Simulation summary

According to r²SCAN, V2Fe3Al [Cmmm] has a formation energy of -0.13 eV atom⁻¹.

According to r²SCAN, monoclinic Ba₃EuIr₂O₉ [#15] has a formation energy of -2.24 eV atom⁻¹.

At the r²SCAN level, TiPd7Cu4 [P-3m1] shows a formation energy of -0.23 eV atom⁻¹.

At the r²SCAN level, orthorhombic Y₂Co₃ [#71] shows a formation energy of -0.13 eV atom⁻¹.

At the r2SCAN+rVV10 level, hexagonal Ni₃GaTe₂ [#194] shows a formation energy of -0.31 eV atom⁻¹.

At the r2SCAN+rVV10 level, monoclinic Rb₂CdNp₃S₈ [#8] shows a formation energy of -1.58 eV atom⁻¹.

At the r²SCAN level, Y3Ni7P4 [C2/m] shows a formation energy of -0.93 eV atom⁻¹.

At the r²SCAN level, BaSrCu2P2 [P-3m1] shows a formation energy of -0.92 eV atom⁻¹.